Calculated properties

Ba4Zn3 in No. 139 by r2SCAN+rVV10 -> imaginary part of the interband dielectric function at 3 eV 5.6, imaginary part of the interband dielectric function at 5 eV 2.6
Ni6Ga8Si in R-3 by r2SCAN -> imaginary part of the interband dielectric function at 3 eV 14, imaginary part of the interband dielectric function at 5 eV 12
Sc4Pd3Pt2 in No. 12 by r2SCAN -> imaginary part of the interband dielectric function at 3 eV 9.6, imaginary part of the interband dielectric function at 5 eV 11
La6Mg5Bi in No. 65 by r2SCAN -> imaginary part of the interband dielectric function at 0.5 eV 42, imaginary part of the interband dielectric function at 0.75 eV 35, imaginary part of the interband dielectric function at 1 eV 36, imaginary part of the interband dielectric function at 1.25 eV 37, imaginary part of the interband dielectric function at 1.5 eV 29, imaginary part of the interband dielectric function at 2 eV 19
Ba2Mg4AgGe3 in No. 115 by r2SCAN -> imaginary part of the interband dielectric function at 3 eV 17, imaginary part of the interband dielectric function at 5 eV 4.8
BaPdZn2Ga in No. 44 by r2SCAN -> imaginary part of the interband dielectric function at 3 eV 6.8, imaginary part of the interband dielectric function at 5 eV 5.1
SrRh3Sn2 in No. 191 by r2SCAN -> imaginary part of the interband dielectric function at 3 eV 6.7, imaginary part of the interband dielectric function at 5 eV 6.2
HfRhIn5 in P4/mmm by r2SCAN -> imaginary part of the interband dielectric function at 0.5 eV 41, imaginary part of the interband dielectric function at 0.75 eV 27, imaginary part of the interband dielectric function at 1 eV 22, imaginary part of the interband dielectric function at 1.25 eV 25, imaginary part of the interband dielectric function at 1.5 eV 24, imaginary part of the interband dielectric function at 2 eV 21